{"formula": "zero-bias junction of w-AlN(0001) with Ti-terminated TiN(111) on both sides", "case": "8 cation planes thick, rock-salt TiN strained to fit the film, abrupt single-domain model, with 1/3 N removed for each outermost cation at its top interface", "xc": "spin-polarized r2SCAN+rVV10 on geometries relaxed without spin", "remark": "not checked against measurements", "energy difference between polarization states (up minus down) [J m⁻²]": 0.10}
{"formula": "shorted capacitor of polar (Pca21) Hf0.5Zr0.5O2 (001) on Ti-ended TiN(111) and under RuAl(110)", "case": "8 cation planes thick, ordered alloy, rock-salt TiN and CsCl-type RuAl strained to fit the film, abrupt single-domain model, polarization counted from cubic fluorite", "xc": "spin-polarized r2SCAN+rVV10 on geometries relaxed without spin", "remark": "not checked against measurements", "energy difference between polarization states (up minus down) [J m⁻²]": -0.84}
{"formula": "a shorted capacitor of tetragonal (P4mm) PbZr0.5Ti0.5O3 (001) between V(001) electrodes", "case": "16 cation planes thick, ending in (Zr,Ti)O2 below and PbO above, ordered alloy, bcc V strained to fit the film, single domain", "xc": "r2SCAN+rVV10", "remark": "not checked against measurements; the electrode is strained by up to 5.3%; an interface reacted; an energy is sensitive to spin", "energy difference between polarization states (up minus down) [J m⁻²]": 0.67}
{"formula": "zero-bias junction of w-Al0.67Sc0.33N(0001) with Ti-terminated TiN(111) on both sides", "case": "8 cation planes thick, ordered alloy with zigzag chains of the rarer cation, rock-salt TiN strained to fit the film, abrupt single-domain model, with W in place of the metal of the electrode's first plane at its top interface", "xc": "PBEsol with a finer k-mesh on r2SCAN+rVV10 geometries", "remark": "not checked against measurements; the electrode is strained by up to 5.6%; an electrode reconstructed", "energy difference between polarization states (up minus down) [J m⁻²]": -0.97}